First-principles data

Q: What does rev-vdW-DF2 give for cobalt atom replacing tellurium in a free-standing 2H-MoTe$_{2}$ monolayer (remark: such values missed their lab check)?
A: The trap level E$_{t}$ − E$_{v}$ (0/1+) is -0.05 eV, the trap depth E$_{c}$ − E$_{t}$ (0/1+) is 1.16 eV, the (+1/0) charge transition level relative to the vacuum level is -5.13 eV, the trap level E$_{t}$ − E$_{v}$ (1-/0) is 1.00 eV, the trap depth E$_{c}$ − E$_{t}$ (1-/0) is 0.11 eV and the (0/-1) charge transition level relative to the vacuum level is -4.08 eV.

Task: estimate the HSE06 on r2SCAN geometries result for an In atom (neighbours O at 2.06, 2.11, 2.20 and 2.21 Å; nearest metal Zn at 3.02 Å; 1.96 Å from the defect) with the most spin in its sphere at an O vacancy (charge +1; the missing O was bonded to 1 In, 1 Ga and 2 Zn; nearest metals Ga at 1.9 Å, In at 2.0 Å, Zn at 2.0 Å, Zn at 2.8 Å and Zn at 2.9 Å) in amorphous indium gallium zinc oxide with an atomic ratio of In:Ga:Zn = 5:1:6 (remark: not checked against measurements; a learned potential made the glass; it may ionize in a larger cell; this method's Ga and In couplings were 30 to 70% too small in two measured radicals; the isotropic part lacks core polarization; this form is never the stable one in HSE06).
Answer: isotropic hyperfine interaction with the indium-115 nucleus 2520 MHz, principal value of A(¹¹⁵In) with the smallest magnitude 2429 MHz, A$_{mid}$(¹¹⁵In) (hyperfine principal value of intermediate magnitude) 2432 MHz and largest-magnitude eigenvalue of the In-115 hyperfine matrix 2698 MHz

Q: What does DFT-PBEsol give for ZrO$_{2}$ (Pca2₁) ((111) film, biaxial in-plane strain of 0%) (remark: not checked against measurements)?
A: The a is 5.257 Å, the unit-cell dimension along the b axis is 5.050 Å and the c-axis lattice parameter is 5.070 Å.

Task: estimate the r2SCAN molecular dynamics result for one impact of a neutral 15 eV He atom on bare W(100) (incident along the normal, on a line that passes 1.45 Å from W at the top and 1.70 Å from W at the top, slab at 0 K, depths below the host's highest atom, negative above it) (remark: one trajectory, not a mean).
Answer: depth of the incident particle at 0.5 fs -3.17 Å, depth of the incident particle at 2.9 fs -2.52 Å, depth of the incident particle at 5.4 fs -1.87 Å, depth of the incident particle at 7.9 fs -1.22 Å, depth of the incident particle at 10.5 fs -0.58 Å and depth of the incident particle at 13.5 fs 0.05 Å